DFT results

Al by PBEsol → mean density of states in a window of roughly ±0.2 eV centred on E_F 0.404 states/eV per atom, average band velocity magnitude at E_F 14.16 10⁵ m/s
cubic perovskite CaRuO₃ by rSCAN → mean density of states in a window of roughly ±0.2 eV centred on E_F 0.233 states/eV per atom, spin polarization near E_F -67.04 %, largest on-site spin moment 1.467 μ_B
HfZrTi₂N₄ (space group #47), (010) plane strained biaxially by +1.6%, remaining dimensions unchanged by PBE → mean density of states in a window of roughly ±0.2 eV centred on E_F 0.437 states/eV per atom, E(ε) − E(0) 10.39 meV per atom, mean in-plane stress σ_∥ (positive = tensile) 9.362 GPa
GeSSe (space group #10) by PBE+D3(BJ) → mean density of states in a window of roughly ±0.2 eV centred on E_F 0.129 states/eV per atom, isotropic shear modulus μ (Hill approximation) 22.98 GPa, Young's modulus (Voigt–Reuss–Hill average) 57.80 GPa, Poisson's ratio (Hill) 0.258
Fe₃NiO₄ (space group #47), +1% biaxial strain parallel to (001) by PBEsol (remark: doubtful) → mean density of states in a window of roughly ±0.2 eV centred on E_F 0.736 states/eV per atom, spin polarization near E_F -82.51 %, E(ε) − E(0) 0.794 meV per atom
W₄Ag (space group #69) by LAK → mean density of states in a window of roughly ±0.2 eV centred on E_F 0.510 states/eV per atom
TiReS₄ (space group #187), P = 2 GPa by revPBE → mean density of states in a window of roughly ±0.2 eV centred on E_F 0.724 states/eV per atom
CdSnSeTe (space group #187) by r2SCAN+D3(BJ) → mean density of states in a window of roughly ±0.2 eV centred on E_F 0.160 states/eV per atom
RuCoNiSi₆ (space group #44) by PBEsol → mean density of states in a window of roughly ±0.2 eV centred on E_F 0.375 states/eV per atom
ordered W₀.₃₇₅Mo₀.₆₂₅ (space group #35) by PBEsol → mean density of states in a window of roughly ±0.2 eV centred on E_F 0.588 states/eV per atom
HNiO₂ (space group #63) by PBEsol → mean density of states in a window of roughly ±0.2 eV centred on E_F 0.366 states/eV per atom
rock-salt HoAs by PBEsol (remark: not the ground state) → mean density of states in a window of roughly ±0.2 eV centred on E_F 8.500 states/eV per atom, average band velocity magnitude at E_F 0.303 10⁵ m/s, spin polarization near E_F -97.25 %, largest on-site spin moment 3.677 μ_B
L10 CuNi, +3% [100] uniaxial strain, lateral dimensions fixed by PBEsol (remark: doubtful) → mean density of states in a window of roughly ±0.2 eV centred on E_F 1.193 states/eV per atom
AlW2 (space group Fmmm) by PBEsol → mean density of states in a window of roughly ±0.2 eV centred on E_F 0.537 states/eV per atom, average band velocity magnitude at E_F 5.601 10⁵ m/s, isotropic shear modulus μ (Hill approximation) 108.4 GPa, Young's modulus (Voigt–Reuss–Hill average) 281.6 GPa, Poisson's ratio (Hill) 0.299, longitudinal acoustic velocity (polycrystalline average) 5.152 km/s
BiTe (space group #166) by PBE+D3(BJ) → mean density of states in a window of roughly ±0.2 eV centred on E_F 0.634 states/eV per atom, ΔE relative to P-3m1 102.0 meV per atom
ordered Zr₀.₅Ti₀.₅N (space group #59) by LDA → mean density of states in a window of roughly ±0.2 eV centred on E_F 0.335 states/eV per atom
WNbO4 (space group Cmmm) by r2SCAN → mean density of states in a window of roughly ±0.2 eV centred on E_F 0.477 states/eV per atom
Fe₇Ir (space group #187), P = 4 GPa by r2SCAN → mean density of states in a window of roughly ±0.2 eV centred on E_F 1.149 states/eV per atom
CrCdTe₂ (space group #160) by BLYP → mean density of states in a window of roughly ±0.2 eV centred on E_F 0.571 states/eV per atom, average band velocity magnitude at E_F 3.076 10⁵ m/s, spin polarization near E_F 100 %, largest on-site spin moment 4.127 μ_B
MgAl (space group #166) by SCAN → mean density of states in a window of roughly ±0.2 eV centred on E_F 0.397 states/eV per atom, average band velocity magnitude at E_F 11.89 10⁵ m/s
Heusler TiCo₂Mn by LDA → mean density of states in a window of roughly ±0.2 eV centred on E_F 0.579 states/eV per atom, average band velocity magnitude at E_F 2.634 10⁵ m/s, spin polarization near E_F 7.66 %, largest on-site spin moment 2.767 μ_B
SnTiC₂ (space group #166), P = 3 GPa by r2SCAN → mean density of states in a window of roughly ±0.2 eV centred on E_F 0.165 states/eV per atom, average band velocity magnitude at E_F 5.024 10⁵ m/s
TiMo₂Si₂C₅ (space group #160) by PBE → mean density of states in a window of roughly ±0.2 eV centred on E_F 0.432 states/eV per atom
AlB2-type ThAl₂, uniaxial strain ∥ [0001]: +2.4% by r2SCAN → mean density of states in a window of roughly ±0.2 eV centred on E_F 0.201 states/eV per atom, E(ε) − E(0) 3.786 meV per atom, stress along the uniaxial loading direction (positive for tension) 2.088 GPa